## isolated slab with 6 metal-atom layers built from bulk ferroelectric Pca21 ZrO2 in the (100) orientation, polar axis: c, supercell: 1×2 (51 Å²), surfaces: bare, defects per supercell: 2 Ga_Zr + 1 V_O, dopant position: second cation layer
r2SCAN+rVV10 results
remark: not checked against measurements; includes the doped film's leaving its phase; the k-mesh can miss a band edge
IP (surface near the dopants): 7.48 eV
ionization energy at the surface far from the dopants: 7.49 eV
electron affinity (EA) at the face closest to the dopants: 3.54 eV
electron affinity Eea of the film face away from the dopants: 3.54 eV
calculated Eg (counting any surface states): 4.0 eV

## clean (101) face of TiO2 in the anatase structure, C atom (bonded to 2 O and C) of intact adsorbed CF3COOH, adsorbed at an areal density of 0.86/nm²
r2SCAN ΔSCF on r2SCAN+rVV10 geometries results
remark: its lab check passed, but had no case like this; less sure, as electrons probably drifted into a level that the hole pulls down
C 1s core ionization energy (relative to the vacuum level of the surface with no adsorbate, calibrated using one experimental peak): 295.08 eV

## clean m-HfO2(001), F atom (in F3Si; bonded to Si; one of 2 alike) of reacted SiF4 (split into F3Si (on Hf and O) and F (on Hf)), adsorbed at an areal density of 0.95/nm²
PBEsol ΔSCF on r2SCAN+rVV10 geometries results
remark: its lab check passed, but had no case like this; the surface is metastable, as it has a lower form; other products may be lower
F 1s core ionization energy (relative to the vacuum level of the surface with no adsorbate, calibrated using one experimental peak): 693.10 eV

## wurtzite GaN in P63mc, no. 186, Si_Ga-F_i complex, charge state 0, Cs symmetry
r2SCAN results
remark: further local modes may be missing
length of the defect's F-Si bond: 1.796 Å
net μ_spin: 0 Bohr magnetons

## H3PO4-mediated Si–O bond scission in the SiO2 model cluster Si(OSiH3)F2-OSiH3 in water, 2 additional explicit water molecules, 1 M etchant, associative mechanism
ωB97M-V/SMD//B3LYP-D4 results
remark: this method missed its lab check; in ωB97M-V/SMD it lies below a neighboring minimum, so is no barrier from that side
activation free energy from the separated reactants to the first transition state (Si–O bond formation) at 25 °C: 23.9 kJ/mol
relative Gibbs energy of TS2 (hydrogen transfer, 25 °C, separated reactants as zero): 51.6 kJ/mol

## α-Al2O3 in R-3c, C on Al's site next to a vacancy of Al, charge +2, spin 2, about C1 symmetry, nucleus: O with 4 Al at 1.87 to 1.99 Å, 9.97 Å from the atom with the most spin
r2SCAN on HSE06 geometries results
remark: the ground state is unsure
¹⁷O nuclear quadrupole coupling e²Qq/h: 3.12 MHz
Voronoi atomic spin population ρ: 0.140 electrons

## Sr/Ta co-substituted Pca2₁ Hf0.5Zr0.5O2 (Sr on 6.25% of cation sites, Ta on 12.5% of cation sites), unstressed, one Hf13Zr13Ta4Sr2O64 special quasi-random structure, single-domain, long axis labelled 1, positive 3 along the polarization relative to the fluorite parent phase
PBEsol results
remark: not checked against measurements
stiffness tensor element c44: 76 GPa
stiffness tensor element c55: 71 GPa
stiffness tensor element c66: 105 GPa

## monoclinic ZrO2 in P21/c, Ca on Zr's site next to a vacancy of O, charge -1, spin 1/2, on the O site with 3 Zr at a mean 2.09 Å, about C1 symmetry, nucleus: O with 2 Zr at 1.99 to 2.03 Å and 1 Ca at 2.29 Å, 3.68 Å from the atom with the most spin
HSE06 results
¹⁷O HFC principal value Aii (lowest in magnitude): -4.89 MHz
¹⁷O principal hyperfine coupling constant (middle by magnitude): -5.01 MHz
¹⁷O A-tensor eigenvalue of largest magnitude: -9.58 MHz
A_iso^core(¹⁷O): 1.08 MHz